First-principles data

1. NH$_{2}$- and NH-covered beta-phase Si$_{3}$N$_{4}$(0001) (6.0 and 6.0 per nm², respectively), N atom (in C9H17N2Zr; bonded to 2 C and Zr; accepting an H bond from N; one of 2 alike) of the adsorbed product of the step N-H* + ZrCp(NMe2)3 → N-Zr(C5H5)(NMe2)2* + HNMe2, surface concentration Γ = 0.67 nm⁻²: HSE06 ΔSCF on r²SCAN+rVV10 geometries (remark: its lab check passed, but had no case like this; the product may have lower forms) N 1s binding energy (referenced to the vacuum level of the adsorbate-free surface, calibrated to one measured line) 401.86 eV, E$_{B}$(N 1s) − E$_{B}$(substrate N 1s) 1.43 eV
2. α-cristobalite SiO2(101) with 4.9 single silanols per nm², N atom (in C6H19N3Sb; bonded to H, 2 C and Sb) of reacted Sb(NMe2)3 (turned into C6H19N3Sb (with H from the slab, on O)), coverage 0.61 per nm²: PBEsol ΔSCF on r²SCAN+rVV10 geometries (remark: its lab check passed, but had no case like this; other products may be lower; less sure, as electrons probably drifted into a level that the hole pulls down) N 1s binding energy (referenced to the vacuum level of the adsorbate-free surface, calibrated to one measured line) 405.89 eV